Task: estimate the rev-vdW-DF2 result for TaF5 adsorbed on Ir(111), with a quarter layer of O in fcc hollows (2×2) (coverage 0.98 per nm², intact) (remark: a bond of the surface opens).
Answer: min. d(Ta–O), adsorbate Ta to surface O 1.89 angstrom